Computed values

With r²SCAN with half a core hole, we obtain for a hydroxyl's O at interstitial H (charge +1) in amorphous phase of In-Ga-Zn-O with 1:1:2 cation stoichiometry (remark: such values missed their lab check; a learned potential made the glass; some sites include a lasting rearrangement of the glass) a scatter (1σ) of the shift of the centroid of the O K-edge absorption (over 16 sites) of 0.25 eV, a shift of the centroid of the O K-edge absorption (relative to the same atom without the defect, mean over the 3 sites where it's bonded to 1 Ga and 1 Zn) of 1.31 eV, a shift of the centroid of the O K-edge absorption (relative to the same atom without the defect, mean over the 4 sites where it's bonded to 2 In and 1 Zn) of 1.39 eV and a shift of the centroid of the O K-edge absorption (relative to the same atom without the defect, mean over the 3 sites where it's bonded to 1 In and 2 Zn) of 1.37 eV.